Computed values

RPBE//r²SCAN+rVV10 run on I adsorbed on clean Nb(110), coverage 3.3 nm⁻², reaction HI(g) → I(surface) + 1/2 H2(g), 0.92 nm² slab cell (remark: r2SCAN+rVV10 missed its lab check) finished: mean reaction energy (from zero up to this coverage) = -2.38 eV
RPBE//r²SCAN+rVV10 run on F adsorbed on clean Ru(10-10), coverage 13.1 nm⁻², reaction HF(g) → F(surface) + 1/2 H2(g), 0.92 nm² slab cell (remark: r2SCAN+rVV10 missed its lab check; r2SCAN+rVV10's magnetism here may be an artefact) finished: mean reaction energy (from zero up to this coverage) = 0.11 eV